Q: What does r2SCAN+rVV10 give for monolayer ZrS2 on Ag(100)?
A: The unrelaxed work of separation is 0.886 J/m², the spacing is 2.43 Å, the work function of the contact is 4.339 eV and the change of vacuum level on adding the sheet is 0.898 eV.

Task: estimate the r2SCAN with HSE06 band edges result for Al₂O₃ with a largely disordered MgTc overlayer, with 2 interfacial O atoms per nm² (remark: a learned potential made the glass; doubtful).
Answer: hole barrier 4.255 eV

Task: estimate the r2SCAN+rVV10 result for Fm-3m PaN(111) on Pn-3m SiC2N4(111).
Answer: shortest distance across 2.36 Å and interface dipole -0.44 eV

Q: What does r2SCAN give for Al₂O₃ with a crystalline V₃MoC₄ overlayer, with 2 interfacial O atoms per nm² (remark: a learned potential made the glass; this method failed its lab check)?
A: The effective work function is 5.377 eV.